Computed values

trigonal ordered Ga0.5Al0.5P (#156) | GLLB-SC | electron effective mass 0.30 electron masses
monoclinic CsLuSeS (#11), 2/2 superlattice | r2SCAN (remark: doubtful) | electron effective mass 0.44 electron masses
monoclinic InGa2AlP4 (#6) | PBEsol | electron effective mass 0.14 electron masses
orthorhombic ordered Zn0.5Hg0.5S (#31) | PBEsol | electron effective mass 0.08 electron masses
ZrBr2Cl2 (P-1), 1 + 1 superlattice | PBE+D3(BJ) (remark: doubtful: the k-points may have missed a band edge, or a crossing of bands) | electron effective mass 3.10 electron masses
monoclinic Ga2AlInO6 (#8), 1/1 superlattice | PBEsol | electron effective mass 0.25 electron masses
vacancy-ordered double perovskite Cs2SnBr6 | r2SCAN | electron effective mass 0.42 electron masses
LaYBr3Cl3 (P-6), 1 + 1 superlattice | PBEsol | electron effective mass 1.51 electron masses
tetragonal Cd2MgZnO4 (#115), 1/1 superlattice | mBJ | electron effective mass 0.34 electron masses
monoclinic SnPtS4 (#12) | PBEsol | electron effective mass 0.41 electron masses
cubic NaLiZn3Te4 (#216), 2/2 superlattice | LDA | electron effective mass 0.11 electron masses
alpha-cristobalite AlPO4 | LDA | electron effective mass 0.54 electron masses
monoclinic Sn2Ge2SSeTe2 (#6), 4/4 superlattice | r²SCAN+rVV10 (remark: doubtful) | electron effective mass 0.26 electron masses
anatase HfO2 | PBEsol | electron effective mass 0.58 electron masses
Zn3SSe2 (I-4m2) | r2SCAN | electron effective mass 0.15 electron masses
hexagonal KGeSb (#186) | LDA (remark: doubtful: the gap is so narrow that the bands may be inverted) | electron effective mass 0.09 electron masses